According to HSE06, a Si dangling bond (backed by three Si) near the interface of SiO2 on Si(001) under 1.5% biaxial compression (0.9 Å into the Si from interface 2) (remark: one site in one model; shallow levels aren't counted) has an equilibrium charge state at EF = E_VBM of Si of 0.00 e and an equilibrium charge state at EF = EC in Si of -1 e.